{"compound": "CdHgSSe", "space_group": "R3m", "system": "-0.5% uniaxial strain along [0001]", "method": "HSE06 hybrid DFT", "calculated energy gap [eV]": 0.46}
{"compound": "B2 nickel monoaluminide", "system": "ε_[001] = +3.6%, uniaxial", "method": "DFT (PBEsol)", "calculated energy gap [eV]": 0.00, "measured": "unstrained NiAl (CsCl structure, Pm-3m): band gap 0 eV (metallic, no gap)"}
{"compound": "O6Pb2ScTa", "space_group": "Amm2, orthorhombic", "system": "(100) in-plane biaxial strain of +4.5%", "method": "HSEsol", "calculated energy gap [eV]": 3.72}
{"compound": "Sc2GaAlO6", "space_group": "R3", "method": "GW (G₀W₀@PBE)", "calculated energy gap [eV]": 6.82}